DFT results

- cubic diamond (carbon), Mn_i: r2SCAN (remark: a lower state may be missing) unpaired electrons (charge +1) 0.0, unpaired electrons (charge 0) 1, unpaired electrons (charge -1) 2, unpaired electrons (charge -2) 1, local moment on the Mn atom (charge 0, in its PAW sphere) 0.65 μB, local moment on the Mn atom (charge -1, in its PAW sphere) 1.17 μB